Tungsten replacing silicon at the carbon-core 90° Shockley partial basal dislocation in SiC (space group P6_3mc) (4H polytype, Burgers vector 1/3⟨1-100⟩, line along ⟨11-20⟩, glide plane (0001), core structure: glide set, with the single-period reconstruction, one defect per 12.3 Å of line) was studied in r²SCAN, where its dNN(W) at the dislocation core, q = 0 equals 1.83 Å, its Löwdin Q(W), core site, charge state 0 equals 1.16 e, its distance of the lowest-energy site from the dislocation core centre, charge state 0 equals 1.4 Å and its excess Voronoi volume of its most stable site in the clean dislocation core, for charge state 0 equals 2.1 %.